hafnon (HfSiO4), La-vacancy pair (La_{Hf}–Va_{O}), charge +2, spin 1/2, about C1 symmetry, nucleus: La with 7 O at 2.28 to 2.44 Å, part of the defect, 4.83 Å from the atom with the most spin
functional: DD-PBE0 on HSE06 geometries
remark: the defect's images may have set the spin's place
atomic spin population (Voronoi partitioning): 0.004 electrons

(10-10) surface of AlN with one NH2 group on each outermost aluminum atom and one hydrogen atom on each outermost nitrogen atom, reaction N-AlMeCl* + H → N-AlCl* + CH4 (ligand's removal by a hydrogen atom; following N-H* + AlMe2Cl → N-AlMeCl* + CH4; the grafted Al is bonded to one N and one NH2 of the surface), in-plane supercell area of 0.93 nm²
functional: rev-vdW-DF2//r²SCAN+rVV10
remark: not checked against measurements
energy of adsorption of the unreacted species (exothermic taken as negative): -0.12 eV
net energy change from isolated reactants to isolated products: -1.41 eV
reaction energy ΔEr before product desorption, referenced to the separated reactants: -1.55 eV
ΔE for desorption of the volatile product: 0.14 eV

m-ZrO2, N-Ti pair (N_{O}–Ti_{Zr}), charge +2, spin 1/2, on the O site with 3 Zr at a mean 2.09 Å, about C1 symmetry, nucleus: Zr with 7 O at 2.07 to 2.28 Å, 3.12 Å from the atom with the most spin
functional: DFT-HSE06
remark: hardly checked against measurements for such a metal; the isotropic part lacks core polarization
⁹¹Zr anisotropic hyperfine coupling constant b (A∥ = a + 2b): -1.98 MHz

hydroxylated (101) face of α-cristobalite SiO2 with 4.9 OH nm⁻² present as single silanols, band of the C-H stretch of CH3 bonded to N (one mode per cell) at the reacting site after the step B-O-H* + Hf(NMe2)4 → B-O-Hf(NMe2)3* + HNMe2 (earlier: BCl3 binds at O-H and loses Cl as HCl, then H2O replaces the grafted group's Cl with OH, releasing HCl (twice)), in-plane cell area of 1.6 nm²
functional: rev-vdW-DF2
remark: such values missed their lab check in r2SCAN+rVV10; the product may have lower forms
harmonic normal-mode frequency: 2919 cm-1

monoclinic HfO2 (No. 14), Ta-H pair (Ta_{Hf}–H_{i}), charge -1, C1 symmetry, local vibrational mode: the 2nd highest of 3
functional: DFT-r2SCAN
fractional contribution of the defect's hydrogen atom to the kinetic energy of the mode: 0.96
modal KE fraction (O neighbour, 2.15 Å from defect H): 0.02

bare (111) slab of bixbyite-phase Y2O3, surface O atom (bonded to H and 3 Y; 0.2 Å above the adsorbate-free surface's top heavy atom) beside reacted EtSH (split into C2H5S (on Y) and H (on O)), θ = 0.52 nm⁻²
functional: r²SCAN+rVV10
remark: other products may be lower
O-H bond distance: 0.96 Å
length of the shortest oxygen–yttrium bond: 2.38 Å
longest O–Y bond: 2.43 Å

GaN, Al-N pair (Al_{Ga}–N_{i}), charge 0, C1 symmetry, local vibrational mode: the highest of 6, mainly a stretch of N-N
functional: DFT-r2SCAN
isotopic shift in harmonic frequency on replacing the defect's ¹⁴N with ¹⁵N: -22.8 cm-1
Δω_harm (¹⁴N → ¹⁵N, one N at 1.37 Å from the defect N): -18.2 cm-1

a-InGaO (In:Ga = 1:1), O atom (bonded to 3 In and 1 Ga at 1.94 to 2.34 Å), undefected host, quenched structure no. 6
functional: LAK on r²SCAN geometries
remark: such values missed their lab check; a learned potential made the glass
NQCC C_Q for ¹⁷O: -1.59 MHz

HfO2/SiO2 on Si0.75Ge0.25(001) strained to Si, mean line of the regular Hf atoms inside the amorphous HfO2 in a stack
functional: HSE06 ΔSCF
remark: one small model of the interface; the alloy is an ordered stand-in
Hf 4f core-level shift vs. HfF4 gas (solid BE from the Si0.75Ge0.25 VBM, gas BE from the vacuum level): -8.04 eV

loss of one F atom from adsorbed AlClF to the surface, forming AlCl* and F*, on Al-terminated NiAl(100)
functional: r²SCAN+rVV10//rev-vdW-DF2
remark: the same calculation in rev-vdW-DF2 missed its lab check
energy barrier for the surface reaction from the adsorbed initial state: 0.52 eV

O-modified Ru(0001) (5.3 O nm⁻² added to the bare surface), recoil ejection of Ru from the surface, outward normal recoil of Ru (9 Ru-Ru, 2 Ru-O surface bonds, depth 1.21 Å below the top atom), cell area 0.76 nm², 0 K
functional: RPBE on r²SCAN geometries
remark: the same calculation in r2SCAN missed its lab check on differences between elements' cohesive energies
energy required to fully detach neutral Ru without re-optimisation of any atomic positions: 7.84 eV

O3 on fluorinated anatase TiO2(001) (4.7 terminal F/nm²), molecularly adsorbed at 0.78 per nm²
functional: rev-vdW-DF2//r²SCAN+rVV10
remark: not checked against measurements; the real surface's reconstruction is left out
adsorption energy (negative if bound): -0.33 eV

Zr at the Rh(111)/TiN(111) coincidence interface with N-terminated TiN, substitutional at the Rh site under greatest compression, 1.00 nm² per solute, 16:13 supercell matching, rotation 13.9°, in-plane strain in TiN of -0.4% and -0.4%
functional: DFT-r2SCAN
remark: not checked against measurements; an idealized interface, with no sites tried inside the TiN
solute binding energy relative to a substitutional site in bulk Rh, negative if bound: -1.16 eV

MoS2, S knock-on, 2H, bonded to 3 Mo, 150 atoms at 0 K, r2SCAN+rVV10 lattice, kick [-1 0.24 0.76 0.03], 38° off bond, 0.9 Å impact parameter with the S atom 3.0 Å ahead
functional: r²SCAN molecular dynamics
max. KE of any other atom (E_PKA = 6.91 eV): 1.1 eV
max. KE of any other atom (E_PKA = 9.95 eV): 1.4 eV
max. KE of any other atom (E_PKA = 11.9 eV): 1.6 eV
max. KE of any other atom (E_PKA = 14.3 eV): 1.9 eV
max. KE of any other atom (E_PKA = 17.2 eV): 2.1 eV
max. KE of any other atom (E_PKA = 18.8 eV): 2.2 eV

hydroxylated bixbyite In2O3(111), with 3.4 bridging OH per nm², surface In atom (bonded to 5 O; 1.4 Å below the adsorbate-free surface's top heavy atom) beside reacted HCl (split into Cl (on In) and H (on O)), coverage 0.56 per nm²
functional: HSE06 ΔSCF on r²SCAN+rVV10 geometries
remark: its lab check passed, but had no case like this; other products may be lower
In 3d5/2 binding energy shift relative to the substrate peak: 0.36 eV

MoN (Pnma), dissolved Nb, rich limits set by the pure elements or spontaneous vacancies, ignoring other compounds
functional: PBEsol on r²SCAN geometries
remark: the same calculation in r2SCAN missed its lab check; the perfect host can distort, which makes this less sure; this route is in doubt
equilibrium activation energy Q for diffusion via Mo vacancies in the Mo-rich limit, measured from its lowest-energy site: 4.18 eV
N-rich equilibrium activation enthalpy of diffusion via V_Mo, with its most stable site as the zero of energy: 3.11 eV